Computed values

r2SCAN gives orthorhombic Au₈In₂Al₃ in Cmmm, no. 65 a colour CIELAB (L*) of 91, a colour CIELAB (a*) of 0.00, a colour CIELAB (b*) of 1 and a colour CIELAB (C*) of 1.